First-principles data

crystal, space group, theory, remark, ΔH_f [eV/atom], experiment
PtMoTe4, P-6m2, rMS-RPBEl, doubtful: it includes the strain energy of another functional's geometry, -0.16, -
CaLaAgSe3, P21/m, PET-OMat-S (machine-learned potential), -, -1.54, -
Mg3CdZn4Se8, P3m1, r2SCAN meta-GGA, -, -1.05, -
hexagonal vanadium disilicide, -, AM05, -, -0.66, formation enthalpy -30 kcal/mol (298 K)
CuHg2GaSe3S, Cm, r2SCAN meta-GGA, -, -0.41, -
KTlCu2Cl4, I222, MACE-MPA-0 (machine-learned potential), -, -1.07, -
Ba2Zn2SiIn, P-6m2, DFT-LDA, -, -0.34, -
HfRuNiAl, F-43m, DFT (PBEsol), -, -0.64, -
HfTiSe4, P2/m, r²SCAN+D3(BJ), -, -1.41, -
Hf4ZnAlC2, P-6m2, SCAN+rVV10, doubtful: it includes the strain energy of another functional's geometry, -0.70, -
SrLaAu2Ga2, P-3m1, DFT (PBEsol), -, -0.71, -
ZrCuNi3Ga, R3m, DFT-LDA, doubtful: it includes the strain energy of another functional's geometry, -0.40, -
Ba2HfSe4, I4/mmm, WC, -, -1.75, -
TiSn3S5Se3, P3m1, optB86b-vdW, doubtful: it includes the strain energy of another functional's geometry, -0.67, -
RhPtCu2Te8, C2/m, vdW-DF2, -, -0.16, -
Ba2AlSi, Amm2, vdW-DF2, -, -0.38, -